DFT results

formula & space group & case & functional & remark & highest phonon wavenumber at q = 0 (without LO–TO splitting) [1/cm] \\
\hline
Sc3Se2S2 & C2/m & +3% biaxial strain in the (001) plane & hybrid DFT (HSE06) & without LO-TO splitting & 302 \\